Calculated properties

| Crystal | System | Method | Remark | log10(θ) at adsorption-desorption equilibrium for the intact molecule, 250 °C, reactions ignored |
|---|---|---|---|---|
| pristine TiN(100) | Mo(CO)6 adsorbed on a full inhibitor layer of (dimethylamino)dimethyl(octyl)silane (bound by SiMe2(nOct)(NMe2) → SiC12H28N* + ½ H2; 1.1 per nm²), less one molecule per cell,, surface cell area 1.78 nm², p = 10 Pa | transition-state theory on rev-vdW-DF2//r²SCAN+rVV10 | not checked against measurements; its electronic state is in doubt; with estimated vibrations | -2.5 |
| a-SiO2 with an OH site density of 4.1 sites/nm² | tricarbonyl(trimethylenemethane)ruthenium adsorbed on a full inhibitor layer of (dimethylamino)dimethyl(octyl)silane (bound by SiMe2(nOct)(NMe2) + H* → SiC10H23* + C2H7N; 2.8 per nm²), surface cell area 1.45 nm², p = 10 Pa | transition-state theory on HSE06-D3(BJ)//r²SCAN+rVV10 | not checked against measurements; one patch of a glass that a learned potential made; the slab has a lower form; with estimated vibrations | -7.3 |
| bare ruthenium(0001) | tris(acetylacetonato)ruthenium adsorbed on a full inhibitor layer of aniline (bound by aniline → C6H6N* + ½ H2; 1.9 per nm²), surface cell area 1.57 nm², p = 10 Pa | transition-state theory on r²SCAN+rVV10 | not checked against measurements; it binds more strongly between the inhibitors; rates may be too high at low temperature; with estimated vibrations | -6.4 |
| bare W(110) | tetrakis(dimethylamido)zirconium adsorbed on a full inhibitor layer of aniline (bound by aniline → C6H6N* + ½ H2; 2.7 per nm²), 1.48 nm² cell, gas at 10 Pa | transition-state theory on rev-vdW-DF2//r²SCAN+rVV10 | not checked against measurements; with estimated vibrations | -7.7 |
| a-HfO2 with an OH site density of 6.7 sites/nm² | tetrakis(dimethylamido)hafnium adsorbed on a full inhibitor layer of 1,2,4-triazole (bound by triazole + OH* → C2H2N3* + H2O; 4.2 per nm²), less one molecule per cell,, surface cell area 1.19 nm², p = 10 Pa | transition-state theory on r²SCAN+rVV10 | not checked against measurements; one patch of a glass that a learned potential made; with estimated vibrations | -9.4 |
| bare copper(111) | dicarbonyl(cyclopentadienyl)(ethyl)ruthenium adsorbed on a full inhibitor layer of butanethiol (bound by BuSH → C4H9S* + ½ H2; 6.1 per nm²), less one molecule per cell,, surface cell area 1.48 nm², p = 10 Pa | transition-state theory on rev-vdW-DF2//r²SCAN+rVV10 | not checked against measurements; with estimated vibrations | -10.4 |
| a-Si3N4 slab terminated by NH2 (4.3 nm⁻²) and NH (4.3 nm⁻²) | tetrakis(dimethylamido)hafnium adsorbed on a full inhibitor layer of phenol (bound by phenol → C6H5O* + H*; 1.7 per nm²), surface cell area 1.16 nm², p = 10 Pa | transition-state theory on ωB97M-V//r²SCAN+rVV10 | not checked against measurements; one patch of a glass that a learned potential made; the slab has a lower form; with estimated vibrations | -4.1 |